{"compound": "gaseous InF2I⁻", "system": "doublet, anion of: difluoroiodoindium", "method": "ωB97X-D3(BJ)", "In-F distance (center to ligand) [Å]": 2.018, "In-I distance [Å]": 2.762, "F-In-F angle [degrees]": 104, "F-In-I angle [degrees]": 108}
{"compound": "gaseous InF(OH)", "system": "name: fluoro(hydroxo)indium", "method": "ωB97X-D3(BJ)", "In-F distance [Å]": 1.961, "In-O distance [Å]": 1.999, "F-In-O angle [degrees]": 115}